At the HSE06-D3(BJ)//r2SCAN+rVV10 with a CCSD(T) cluster correction level, the etch step (*O)3Si(OH) + HCOOH(g) → (*O)2Si(OCHO)(OH) + *OH (HCOOH breaking the Si-O back bond) on noncrystalline SiO2 surface with 4.1 OH per 100 Å² (surface Si with pre-reaction bonds to O of 1.59, 1.62, 1.64 and 1.65 Å, of which the 1.62 Å one breaks, lateral cell area 1.45 nm²) (remark: not checked against measurements; one patch of a glass that a learned potential made; one site of one small amorphous model; the surface is metastable, as it has a lower form) shows an E_ads = E(surface + reactant) − E(surface) − E(reactant) of -0.90 eV and a reaction energy from separated reactants to product of 0.45 eV. According to HSE06-D3(BJ)//r2SCAN+rVV10 with a ωB97M-V cluster correction, the etch step H2O2(g) → H2O (near the surface, with no covalent bond to it) + O (on the site's own Si and its neighbour Si), with the surface's Si-Si (the named bond) parted (the first reaction of H2O2 near the Si-Si dimer bond of (*Ge)(*Si)(*SiH)SiH; Ge in place of one of the site's Si neighbours) on (2×1)-reconstructed Si(100) carrying one H on every dimer atom (1.18 nm^2 surface supercell) (remark: not checked against measurements) has an E_ads of the reactant prior to reaction (more negative = stronger binding) of -0.22 eV and a reaction energy from the separated reactants to the product of -5.52 eV.